Calculated properties

We ran r²SCAN on YAgSi (space group Pnma) and found that its optical absorption per unit volume of a small spherical particle in water between 400 and 700 nm is 14 μm²/μm³ and its optical absorption per unit volume of a small spherical particle in water between 700 and 1350 nm is 3.4 μm²/μm³.

We ran r²SCAN on Mo3PdN (space group Cmmm, orthorhombic) and found that its 11 component of the elastic stiffness tensor in Voigt notation is 485 GPa, its 12 component of the elastic stiffness tensor in Voigt notation is 215 GPa, its 13 component of the elastic stiffness tensor in Voigt notation is 156 GPa, its 22 component of the elastic stiffness tensor in Voigt notation is 426 GPa, its 23 component of the elastic stiffness tensor in Voigt notation is 174 GPa and its 33 component of the elastic stiffness tensor in Voigt notation is 539 GPa.